With B3LYP-D4/C-PCM, we obtain for the first intermediate along the pathway for aqueous Si–O cleavage by H3PO4 in SiO2 modeled as the Si(OSiH3)F2-OSiH3 cluster (2 further explicit waters, etchant at 1 mol/L, associative path; at this point: adduct) a Si–O_LG distance (LG: leaving group) of 1.660 Å.
Calculations on the second TS in the H3O⁺-mediated acidic hydrolysis of the Si-O linkage of Si(OH)2F-OSi(OH)3, a SiO2 cluster, in water (2 further explicit waters, etchant at 1 mol/L, associative path; at this point: H transfer) with B3LYP-D4/C-PCM yield a Si–O_LG distance (LG: leaving group) of 1.821 Å and a magnitude of the imaginary vibrational frequency of 306 cm⁻¹.
Calculations on the first transition state for acid hydrolysis with H3O⁺ of the Si-O bond between Si(OH)3 and OSi(OH)2F in a SiO2 cluster model, in water (3 further explicit waters, etchant at 1 mol/L, associative path; at this point: Si-O forms and H transfer) with B3LYP-D4/C-PCM yield a Si–O_LG distance (LG: leaving group) of 1.622 Å, a magnitude of the imaginary vibrational frequency of 155 cm⁻¹, a Si···O distance for the bond being formed of 2.349 Å and an angle θ between the incipient bond and the bond to the leaving group (LG) of 85 degrees.
With B3LYP-D4/C-PCM, we obtain for the fourth transition state in the aqueous cleavage of the Si-O bond of Si(C(CH3)3)(OH)2-OSiH3 (a cluster model of a low-k film or a silane's monolayer) by HF with H3O⁺ (3 further explicit waters, etchant at 1 mol/L, its parts already together, associative path; at this point: Si-O breaks) a Si–O_LG distance (LG: leaving group) of 2.396 Å and a magnitude of the imaginary vibrational frequency of 104 cm⁻¹.